Simulation summary

CH2CHCHCH* on Al-terminated Ni2Al3(10-11) by rev-vdW-DF2 => shortest adsorbate-to-substrate C–Al bond distance 2.02 Å, internal C-H bond length of the adsorbate 1.10 Å, maximum C–C bond distance in the adsorbate 1.53 Å
CH3 adsorbed on Al-terminated D023-ZrAl3(110) by rev-vdW-DF2 => shortest adsorbate-to-substrate C–Al bond distance 2.00 Å, internal C-H bond length of the adsorbate 1.10 Å